Calculated properties

Compound & Case & Functional & Remark & ⁶⁷Zn NQCC (C_Q) [MHz] \\
\hline
amorphous InGaZnO4 of low density (5.53 g/cm³) & Zn atom (bonded to 4 O at 1.88 to 2.13 Å), defect-free, quenched sample 2 & r2SCAN with semicore states & such values missed their lab check; a learned potential made the glass & 29.5 \\